Simulation summary

Task: estimate the HSE06 result for Ar(i) in tetragonal ZrO2 (remark: a lower state may be missing; the carriers may be the host's own; the host's gap may be too narrow; this method missed its lab check).
Answer: transition level above valence band (+4/+2) 1.62 eV, transition level below conduction band (+4/+2) 4.11 eV, transition level above valence band (+2/0) 2.29 eV, transition level below conduction band (+2/0) 3.45 eV, transition level above valence band (0/-1) 5.38 eV and transition level below conduction band (0/-1) 0.36 eV

Q: What does DD-r2SCAN give for N(O) in monoclinic HfO2 (P2_1/c) (O site type: 3 × Hf at mean 2.08 Å, spin polarization 0 μB at q = +5 and 1 μB at q = +4) (remark: it has rearranged away from the named sites; an unsure charge correction; the host itself traps this carrier about as well)?
A: The transition level above valence band (+5/+4) is 0.78 eV and the transition level below conduction band (+5/+4) is 5.80 eV.

Q: What does HSE06 give for La(Y) in YAG (Y3Al5O12) (Ia-3d) (remark: not converged with the cell's size; less sure for a partly filled d or f shell; a charge may not be stable; the carriers may be the host's own; the host's gap may be too narrow)?
A: The transition level above valence band (0/-1) is 6.21 eV and the transition level below conduction band (0/-1) is 0.09 eV.

Q: What does G₀W₀@r2SCAN + r2SCAN relaxation energies give for F(i) in HfZrO4 (P2_1) (ordered alloy) (remark: a lower state may be missing; the guest may have taken a host atom's site; a charge may not be stable; the carriers may be the host's own; the host's gap may be too narrow; the carriers probably lie mostly on the host's atoms; not converged with the cell's size; not checked against measurements)?
A: The transition level above valence band (+3/+2) is 0.33 eV.

Q: What does r2SCAN+rVV10+SOC give for Pt on Se's site in free-standing monolayer 2H-WSe2 (remark: such values missed their lab check)?
A: The transition level above valence band (0/-1) is 1.52 eV, the transition level below conduction band (0/-1) is -0.11 eV and the transition level relative to the vacuum level (0/-1) is -3.57 eV.

Q: What does DD-PBE0 on r2SCAN geometries give for a single interstitial Cu atom in a-Y2Si2O7 (ensemble mean over amorphous models, lowest-energy site in each) (remark: not checked against measurements; a learned potential made the glass)?
A: The transition level above valence band (+2/+1) is 3.29 eV and the transition level above valence band (+1/-1) is 5.35 eV.

Task: estimate the rev-vdW-DF2 result for a vacancy of Mo beside an adatom of H in free-standing monolayer 2H-MoS2 (remark: such values missed their lab check).
Answer: transition level above valence band (+1/0) 0.16 eV, transition level below conduction band (+1/0) 1.57 eV, transition level relative to the vacuum level (+1/0) -6.00 eV, transition level above valence band (0/-1) 1.06 eV, transition level below conduction band (0/-1) 0.67 eV and transition level relative to the vacuum level (0/-1) -5.10 eV

Q: What does r2SCAN+rVV10 give for free-standing puckered GeSe ML with Zn at one Ge site (remark: the carrier is lower when delocalised; an unsure charge correction; such values missed their lab check)?
A: The transition level above valence band (+2/0) is -0.79 eV, the transition level below conduction band (+2/0) is 2.40 eV and the transition level relative to the vacuum level (+2/0) is -5.78 eV.